Computed values

compound, space group, method, remark, formation energy [eV per atom]
CuNiRh, P4mm, BEEF-vdW, -, 0.1
NiFeSi8, Cmmm, LDA, doubtful: it includes the strain energy of another functional's geometry, -0.2
Al5AuZr, P4/mmm, PBEsol, -, -0.3
Na2MgSnSe4, I-4, PBEsol, -, -0.9
ThNa2Sb2, P-3m1, PBEsol+D4+SOC, -, -0.5
ordered Mg0.4Cd0.4Hg0.2Se0.2Te0.8, Cm, r2SCAN, -, -0.7
HfSc2N, Immm, r2SCAN+SOC, -, -1.0
Fr5HBr4, I4/m, r2SCAN, -, -1.7